Computed values

[r2SCAN-D4/SMD//B3LYP-D4] Si(OH)3-NH2 + H2O reaction in aqueous solution (Si–N cleavage, silicon nitride cluster model), microsolvated by 4 additional waters, in pure water, associative channel, not the lowest located (remark: this method missed its lab check; ωB97M-V's Si-N barriers are far below those from measured etch rates): effective activation Gibbs energy at 25 °C (maximum rise above the lowest preceding minimum, reactants included) = 35.0 kJ mol⁻¹
[rev-vdW-DF2] Mo_Ta defect 1.3 Å beneath the Al-terminated (110) surface of Al3Ta: height of the molybdenum atom over the uppermost atoms of the pristine surface = -1.35 Å, off-center displacement of Mo = 0.09 Å, r(Mo–nearest Al) = 2.61 Å, Bader charge on Mo = -1.37 e, largest shift in a host atom's position = 0.04 Å
[r²SCAN] amorphous InGaZnO4 of low density (5.53 g/cm³), In atom (bonded to 5 O; 2.90 Å from the defect) at interstitial H (charge -1; as a hydroxyl; nearest metals Ga at 2.3 Å, Zn at 2.4 Å, Zn at 2.7 Å, Ga at 2.8 Å and In at 2.9 Å) (remark: not checked against measurements; a learned potential made the glass; metals trap two of the electrons, and in HSE06 such forms are almost never as stable as charge +1; without the cell's charged background, about 0.2 eV higher per unit of positive charge; with the core hole its sign may differ): initial-state contribution to the In 1s binding energy shift from the average over In atoms in the defect-free film = 0.09 eV, In 1s binding energy shift in the initial-state approximation, relative to the same atom without the defect = 0.15 eV
[r2SCAN+rVV10] wurtzite Al0.75Sc0.25N with Y on 8.33% of the cation sites, (0001) film at +3% biaxial strain, one quasi-random Al32Sc12Y4N48 cell, uniform polarization reversal through the layered hexagonal structure (remark: this method missed its lab check; real films switch at far lower fields): intrinsic coercive field from max. dE/dP along the path, forward switching = 13.6 MV/cm, intrinsic coercive field from the maximum slope of the switching path, backward = 12.2 MV/cm
[r²SCAN] polar orthorhombic (Pca21) ZrO2 with Sc on 6.25% of the cation sites and compensating vacancies on 1.56% of the O sites, Zr30Sc2O63 SQS (one configuration), (001) film, in-plane strain 0% biaxial, single domain, long axis labelled 1, polarization axis labelled 3 with its sense taken from the fluorite parent (remark: not checked against measurements): e33 piezoelectric coefficient = -1.26 C/m², e31 piezoelectric coefficient = -1.62 C/m², e32 piezoelectric coefficient = -1.71 C/m², e15 piezoelectric coefficient = -0.25 C/m², e24 piezoelectric coefficient = 0.71 C/m²
[binary-encounter-Bethe (BEB) theory on Hartree-Fock orbitals with an ωB97M-V threshold] gaseous Te(vinyl)2, name: divinyltellurium (remark: not checked against measurements): maximum of the total ionization cross section σ_ion(E) for electron collisions = 14.8 Å², energy of the electron-impact ionisation cross-section maximum = 64 eV
[CCSD(T)//ωB97X-D3(BJ)] process ZnCl(NSi2H6)(g) + e⁻ → Zn(NSi2H6)(g) + Cl⁺(g) + 2e⁻ (remark: not checked against measurements): reaction threshold energy from thermochemistry at 0 K = 17.48 eV
[harmonic transition-state theory on r2SCAN+rVV10//rev-vdW-DF2] bond-breaking step that turns adsorbed CH3NH into adsorbed CH2NH plus hydrogen adatom on Al/Ni-terminated NiAl(110) (remark: the same calculation in rev-vdW-DF2 missed its lab check on barriers): decadic logarithm of the forward rate coefficient in s⁻¹ at 200 °C = 3.1, decadic logarithm of the forward rate coefficient in s⁻¹ at 300 °C = 4.7, decadic logarithm of the forward rate coefficient in s⁻¹ at 400 °C = 5.9, log₁₀(k_−1/s⁻¹), reverse step, per site with θ = 1 for each reacting adsorbate, T = 300 °C = 7.0
[harmonic transition-state theory on rev-vdW-DF2] the reaction SiClI3* → SiI3* + Cl* on Si-terminated NiSi2(111) (remark: this method missed its lab check on barriers; a lower path, on which other bonds change too, may exist): decadic logarithm of the forward rate coefficient in s⁻¹ at 200 °C = 5.9, decadic logarithm of the forward rate coefficient in s⁻¹ at 300 °C = 7.2, decadic logarithm of the forward rate coefficient in s⁻¹ at 400 °C = 8.1, log₁₀(k_−1/s⁻¹), reverse step, per site with θ = 1 for each reacting adsorbate, T = 300 °C = -4.0, base-10 logarithm of the reactive sticking coefficient at 300 °C = -4.4
[r2SCAN+rVV10] unsupported (001) nanosheet comprising 3 cationic layers of orthorhombic Pca21-Hf0.5Zr0.5O2, spontaneous polarization along c, Hf/Zr/Hf/Zr plane sequence, bare slab (remark: this method missed its lab check; it may have no barrier to the lower form; only metastable): interlayer relaxation between cation layers 1 and 2 relative to the bulk (numbered from the positive polar surface) = -3.2 %, interlayer relaxation between cation layers 2 and 3 relative to the bulk (numbered from the positive polar surface) = -0.5 %
[r2SCAN (VASP)] Ge (Fd-3m), K interstitial at the (111) intrinsic stacking fault, charge state +1 (remark: not checked against measurements): defect–fault interaction energy at the energetically preferred fault site, negative if attractive = -1.280 eV
[rev-vdW-DF2//r2SCAN+rVV10] bare Cu(111), reaction [C2H3O2]* + Hf(MeCp)2Me(OMe) → Me* + [C2H3O2]Hf(MeCp)2(OMe)* (Hf(MeCp)2Me(OMe) = methoxo(methyl)bis(methylcyclopentadienyl)hafnium) at a full inhibitor layer of acetic acid (bound by AcOH → C2H3O2* + ½ H2; 6.7 per nm²), less one molecule per cell,, 1.48 nm² cell (remark: not checked against measurements): reaction energy with the products still adsorbed, referenced to the separated reactants = -0.83 eV
[rev-vdW-DF2//r2SCAN+rVV10] hydroxylated anatase TiO2(001), with 4.7 terminal OH per nm², after replacing 3.1 OH per nm² by Cl, reaction OH(surface) + HCl(g) → Cl(surface) + H2O(g), 1.28 nm² cell (remark: not checked against measurements): average reaction energy from zero to this coverage = -0.03 eV, average reaction energy from 1.6 per nm² to this coverage = -0.01 eV
[harmonic transition-state theory on rev-vdW-DF2] reaction Ti(N(CH3)2)2Cp(NH)* + H* → Ti(N(CH3)2)Cp(NH)* + HN(CH3)2* on N/Ti-terminated TiN(100) (remark: this method missed its lab check on barriers): log10 of the forward rate constant in site⁻¹ s⁻¹ at 200 °C and unit coverages = 0.8, log10 of the forward rate constant in site⁻¹ s⁻¹ at 300 °C and unit coverages = 2.8, log10 of the forward rate constant in site⁻¹ s⁻¹ at 400 °C and unit coverages = 4.2, log₁₀(k_−1/s⁻¹), reverse step, per site with θ = 1 for each reacting adsorbate, T = 300 °C = -7.7
[PBE0-D3(BJ)] gaseous Bi(OEt)3: molecular dipole moment = 1.07 D, HOMO energy level = -7.34 eV, calculated ε_LUMO − ε_HOMO = 6.52 eV, zero-point vibrational energy (ZPVE) = 550.2 kJ mol⁻¹, standard absolute molar entropy, 298 K = 525 J/(mol K), harmonic frequency of the mode with the highest IR intensity = 1088 cm⁻¹
[HSE06 on r2SCAN geometries] a-In–Ga–Zn–O with cation ratio In:Ga:Zn = 4:2:3, Zn atom (bonded to 4 O; 2.35 Å from the defect) at interstitial H (charge -1; as a hydroxyl; nearest metals Zn at 2.3 Å, Zn at 2.5 Å, Zn at 2.7 Å, In at 2.7 Å and In at 2.8 Å) (remark: such values missed their lab check; a learned potential made the glass; it may ionize in a larger cell; metals trap two of the electrons, and in HSE06 such forms are almost never as stable as charge +1): nuclear quadrupole coupling constant C_Q of ⁶⁷Zn = 12.1 MHz
[optB86b-vdW on r2SCAN geometries] MoSi2 (I4/mmm), vacancy-mediated Ru diffusion, Mo-site substitutional–vacancy pair, vacancy also on the Mo site (remark: not checked against measurements; an upper bound; activation energies built on it missed their lab check): migration barrier within the (001) plane = 5.89 eV, upper limit on the migration energy for diffusion in all three dimensions = 7.75 eV, energy of the highest solute–vacancy exchange transition state above the lowest-energy solute–vacancy pair = 4.78 eV
[r2SCAN ΔSCF] argutite (GeO2), germanium–oxygen divacancy, charge -2, atom: Ge with 6 O at 1.76 to 1.99 Å, 2.7 Å from the defect (remark: such values missed their lab check): Ge 2p core-level binding energy shift from the defect-free crystal = -1.42 eV, Ge 2p initial-state CLS vs. defect-free bulk = -1.45 eV, final-state contribution to the Ge 2p core-level shift relative to the perfect crystal = 0.03 eV
[r2SCAN on r2SCAN+rVV10 geometries] clean (0001) surface of ruthenium, surface Ru atom (bonded to 9 Ru, and to N of the adsorbate; 0.2 Å above the adsorbate-free surface's top heavy atom; one of 3 alike) beside intact adsorbed HfCp(NMe2)3, coverage = 0.99/nm2: Ru Bader charge (ground state) = 0.00 e, QTAIM charge of Ru in the presence of the core hole, including the hole's charge = -0.26 e
[r2SCAN+rVV10] Hf0.5Zr0.5O2 in the tetragonal P42/nmc structure with Nd replacing 12.5% of the cations, charge-balanced by vacancies on 3.12% of the O sites, fully relaxed Hf14Zr14Nd4O62 supercell, one special quasi-random structure (remark: the tetragonal cell is distorted, and is tetragonal only on average): crystallographic density = 8.133 g cm⁻³, effective polar phonon frequency = 227 cm⁻¹
[r2SCAN+rVV10] tetragonal P42/nmc phase of HfO2 with Si on 6.25% of the cation sublattice and charge-uncompensated vacancies on 3.12% of the O sublattice, fully relaxed Hf30Si2O62 supercell, one special quasi-random structure (remark: the tetragonal cell is distorted, and is tetragonal only on average): crystallographic density = 10.174 g cm⁻³
[r²SCAN] amorphous In-Zn oxide (In:Zn = 1:3), O atom (bonded to 1 In and 2 Zn at 1.98 to 2.08 Å), defect-free, quenched sample 1 (remark: such values missed their lab check; a learned potential made the glass): ¹⁷O quadrupole coupling constant (C_Q) = 2.37 MHz, EFG tensor asymmetry = 0.86
[r²SCAN] amorphous In-Ga oxide (In:Ga = 1:5), Ga atom (neighbours O at 1.86, 1.87, 1.89, 2.07 and 2.21 Å; nearest metal Ga at 2.72 Å; 3.47 Å from the defect) at interstitial H (charge +1; as a hydroxyl; nearest metals Ga at 2.3 Å, Ga at 2.6 Å, Ga at 2.6 Å, Ga at 2.7 Å and Ga at 2.9 Å) (remark: not checked against measurements; a learned potential made the glass; without the cell's charged background, about 0.2 eV higher per unit of positive charge; with the core hole its sign may differ): initial-state contribution to the Ga 1s binding energy shift from the average over Ga atoms in the defect-free film = 0.72 eV, Ga 1s binding energy shift in the initial-state approximation, relative to the same atom without the defect = 0.58 eV
[PBEsol] Al+Ta co-substituted HfO2 with the tetragonal P42/nmc structure (cation-site fractions: 12.5% Al, 12.5% Ta), fully relaxed Hf24Al4Ta4O64 supercell, one special quasi-random structure (remark: not checked against measurements; the tetragonal cell is distorted, and is tetragonal only on average): average ion-clamped dielectric constant ε∞ = 5.01
[LC-ωPBE-D3(BJ)/SMD//B3LYP-D4 with no outer waters] aqueous conversion of [Zn(C6H5O7)(H2O)3]⁻ (octahedral, singlet, ligand bound by 1 alcohol OH and 2 carboxyl O, protonated at coordinated alcohol O) to [Zn(C6H5O7)(H2O)2]⁻ (trigonal bipyramidal, singlet, ligand bound by 1 alcohol OH and 2 carboxyl O, protonated at coordinated alcohol O), balanced by liquid water; ligand, in any protonation state: citrate (remark: not checked against measurements): ΔG° at 25 °C = 0.6 kJ mol⁻¹
[HSE06-D3(BJ)//r2SCAN+rVV10] amorphous HfOF2, reaction Hf* + F* + Al(CH3)3(g) → Hf(CH3)* + AlF(CH3)2(g) at a top Hf atom (originally bonded to 6 F), 1.39 nm² cell (remark: not checked against measurements; one site of one small amorphous model): ΔE_uptake of the ligand = 0.22 eV
[r2SCAN-D4/SMD//B3LYP-D4 with 12 explicit outer waters] the aqueous equilibrium [CeCl(H2O)7]²⁺ ⇌ [CeCl(OH)(H2O)6]⁺ + H⁺ (remark: the same calculation in ωB97M-V/SMD missed its lab check; the method's mean absolute error on like measurements is 2.6 log units; Ce's f orbital was held fixed, which can move it by several kJ/mol): −log₁₀ Ka (T = 25 °C) = 6.9
[transition-state theory on HSE06-D3(BJ)//r2SCAN+rVV10] amorphous Al2O3 surface with an OH density of 7.2 nm⁻², reaction Mo(cht)(CO)3 → Mo(cht)(CO)2* + CO (Mo(cht)(CO)3 = tricarbonyl(cycloheptatriene)molybdenum), 1.11 nm² periodic slab, gas held at 10 Pa (remark: not checked against measurements; one patch of a glass that a learned potential made; the slab has a lower form): Arrhenius activation energy of the gaseous product's desorption step, 250 °C = 0.23 eV, log10 k_des (k_des in s⁻¹) for the gaseous product at 250 °C = 12.1
[PBE0-D3(BJ)/SMD//B3LYP-D4 with no outer waters and a literature proton hydration energy] [Pd(C3H4N2)(H2O)3]²⁺(aq) ⇌ [Pd(C3H4N2)(OH)(H2O)2]⁺(aq) + H⁺(aq), ligand, in any protonation state: imidazole (remark: the same calculation in ωB97M-V/SMD missed its lab check; the method's mean absolute error on like measurements is 4.1 log units): −log₁₀ Ka (T = 25 °C) = 1.0
[rev-vdW-DF2] adsorbate-free monoclinic WO3(001) surface, ordered monolayer of the amine C6H7N (R-NH2 → RNH2*, R = phenyl) (remark: not checked against measurements; a small difference, which magnifies errors): differential reaction energy per molecule from 1.84 to 3.69 molecules/nm² (negative = favorable) = -1.5 eV
[r2SCAN with a full core hole] amorphous In-Ga-Zn oxide (In:Ga:Zn = 2:1:1), O atom (of a hydroxyl; neighbours Zn at 2.02 Å (which has 4 O), Zn at 2.09 Å (5 O), In at 2.17 Å (6 O); H at 0.996 Å; 1.0 Å from the defect) at interstitial H (charge +1; as a hydroxyl; nearest metals Zn at 2.4 Å, In at 2.6 Å, Zn at 2.6 Å, Ga at 2.7 Å and In at 2.8 Å), 1 eV broadening, energy scale calibrated to ZnO's measured peak (remark: not checked against measurements; a learned potential made the glass; includes a lasting rearrangement of the glass): O K-edge XANES peak height (absolute cross section, peak 1 of 3) = 0.88 Mb, O K-edge XANES peak height (absolute cross section, 2nd of 3 peaks) = 1.40 Mb, O K-edge XANES peak cross-section (peak 3 of 3) = 0.63 Mb
[r2SCAN+SOC + Boltzmann transport with a constant relaxation time] ScIr3Si7 (R-3c), r2SCAN-relaxed structure (remark: the same calculation in r2SCAN missed its lab check on Hall coefficients for a constant mean free path; its Fermi surface is small, so slight doping could change this greatly; the mean Hall coefficient's sign depends on the scattering that is assumed): 295 K ordinary Hall coeff. (low field, B along a, − for electrons, + for holes) = 154 ×10⁻¹⁰ m³/C, weak-field ordinary Hall constant at 295 K for a c-axis field (positive if hole-like) = 21.9 ×10⁻¹⁰ m³/C, ordinary Hall coefficient R0 in the weak-field limit at 295 K, averaged over directions (negative for electron-like carriers) = 110 ×10⁻¹⁰ m³/C